Calculated properties

Compound; Space group; Case; Method; Result
In3PNSb; No. 44; -; MACE-MPA-0 (machine-learned potential); lowest optical phonon at the zone centre (negative if imaginary) 39.27 cm⁻¹
HgZnSeTe; P3m1; -; MACE-MPA-0 (machine-learned potential); lowest optical phonon at the zone centre (negative if imaginary) 34.37 cm⁻¹
titanium niobium nitride TiNbN2; No. 187; at 4 GPa; r²SCAN; lowest optical phonon at the zone centre (negative if imaginary) 199.1 cm⁻¹
TiInP2; P4/mmm; -; LDA; lowest optical phonon at the zone centre (negative if imaginary) -79.89 cm⁻¹
L12 Ni3Si; -; -; AM05; lowest optical phonon at the zone centre (negative if imaginary) 203.4 cm⁻¹
ordered Sn0.75Ge0.25; No. 115; -; r²SCAN; lowest optical phonon at the zone centre (negative if imaginary) 47.20 cm⁻¹
ordered Ge0.75Si0.25O2; No. 148; ε_biax = +1.2% in the (0001) plane; PBEsol; "lowest optical phonon at the zone centre (negative if imaginary) 176.9 cm⁻¹; mean electronic relative permittivity 5.325; long-wavelength refractive index (mean over directions) 2.308"
La2HgGeO6; No. 123; -; MACE-MPA-0 (machine-learned potential); lowest optical phonon at the zone centre (negative if imaginary) -237.1 cm⁻¹